DFT results

| compound | space group | system | theory | remark | result |
|---|---|---|---|---|---|
| interstitial H near the SiO2/Si(111) interface | - | within amorphous SiO2, 5.3 Å off interface 2, attached to 1 O in charge state q = +1, to 1 Si in charge state q = -1 | hybrid DFT (HSE06) | one site in one model; this method missed its lab check; includes rebonding | ΔQ (+1/-1) 8.5 amu^½ Å |
| vacant N site near the junction of Si3N4 with the (001) surface of Si | - | at a depth of 0.2 Å in amorphous Si3N4 from interface 2, 3-fold coordinated by Si | hybrid DFT (HSE06) | one site in one model; one charge is only metastable; a nearby site is lower; a lower state of another sort isn't counted; this method missed its lab check; includes rebonding | ΔQ (+2/+1) 12.2 amu^½ Å |
| 4H-silicon carbide | P6_3mc, no. 186 | substitutional F impurity at the C site, k configuration on the C sublattice, M(q = +2) = 1 μ_B, M(q = +1) = 0 μ_B | DD-r2SCAN | one charge is never the lowest (negative U) | ΔQ (+2/+1) 2.74 amu^½ Å; largest single-atom relaxation between charge states +2 and +1 0.31 Å |
| H_i near the SiO2/4H-SiC interface, polar (0001) and (000-1) faces | - | 4.1 Å into the amorphous SiO2 from interface 2, the C face, (000-1), of 4H-SiC against SiO2, bonded to 1 O at charge +1, bonded to 1 Si at charge -1 | hybrid DFT (HSE06) | one site in one model; a metastable level; this method missed its lab check; includes rebonding | ΔQ (0/-1) 4.6 amu^½ Å |
| HfO2 | Pca21 | F on O's site, on the O site with 3 Hf neighbours at a mean 2.10 Å, net spin 1 μB at charge 0 and 0 μB at charge -1, in a metastable form at charge 0 | HISS | one charge is never the lowest (negative U) | ΔQ (0/-1) 5.60 amu^½ Å; largest single-atom relaxation between charge states 0 and -1 0.45 Å |
| β-Ga2O3 | C2/m | vacancy of O next to a vacancy of O, on the O site with 3 Ga neighbours at a mean 1.91 Å and the O site with 4 Ga neighbours at a mean 2.01 Å, net spin 1 μB at charge +3 and 0 μB at charge +2, in a metastable form at charge +2 | DFT (r2SCAN) | one charge is never the lowest (negative U); the pair isn't bound at some charges | ΔQ (+3/+2) 5.17 amu^½ Å; largest single-atom relaxation between charge states +3 and +2 0.53 Å |
| GaN (gallium nitride) | - | Sn–vacancy defect pair (Sn_Ga–v_N), net spin moment: 1 μB for charge +1, 0 μB for charge 0 | DFT (r2SCAN) | - | ΔQ (+1/0) 3.58 amu^½ Å; largest single-atom relaxation between charge states +1 and 0 0.24 Å |
| monoclinic InGaZnO4 (IGZO) | P2/m, no. 10 | Zn antisite on the Ga site, ordered cation arrangement, net magnetization 1 μB (q = 0), 0 μB (q = -1) | HISS | - | ΔQ (0/-1) 2.98 amu^½ Å; largest single-atom relaxation between charge states 0 and -1 0.15 Å |
| alpha-quartz silica | - | missing Si atom, N↑ − N↓ equivalent to 0 μB at q = 0 and 1 μB at q = -1, higher-lying local minimum at q = -1 | hybrid DFT (HSE06) | one charge is never the lowest (negative U) | ΔQ (0/-1) 7.86 amu^½ Å; largest single-atom relaxation between charge states 0 and -1 1.32 Å |
| β-Si3N4 | P63/m | N on Si's site, net spin 1 μB at charge 0 and 0 μB at charge -1, in a metastable form at charge -1 | DD-r2SCAN | - | ΔQ (0/-1) 1.27 amu^½ Å; largest single-atom relaxation between charge states 0 and -1 0.23 Å |
| AlN (aluminum nitride) | - | substitutional Ge impurity at the Al site, net spin moment: 0 μB for charge +1, 1 μB for charge 0 | DFT (r2SCAN) | one charge is never the lowest (negative U) | ΔQ (+1/0) 2.24 amu^½ Å; largest single-atom relaxation between charge states +1 and 0 0.20 Å |
| diamond (carbon) | - | F at a substitutional site, net spin moment: 1 μB for charge +2, 0 μB for charge +1 | DFT (r2SCAN) | may be a broken-symmetry spin state; one charge would lose its carrier to a band | ΔQ (+2/+1) 2.20 amu^½ Å; largest single-atom relaxation between charge states +2 and +1 0.49 Å |